Simulation summary

RuGa₂O₅ in Cmcm was studied in r2SCAN meta-GGA, where its magnetic moment equals 0.00 μB/atom. Within r2SCAN meta-GGA, ordered FeSn₀.₅Ge₀.₅ in P6mm (remark: the magnetic order is undecided) is found to have a magnetic moment of 0.00 μB/atom. Within r²SCAN+rVV10, VLaP₂ in P4/nmm is found to have a magnetic moment of 0.00 μB/atom. Within r2SCAN meta-GGA, ordered Fe₃Ge₀.₅Si₀.₅ in P4/mmm is found to have a magnetic moment of 1.78 μB/atom.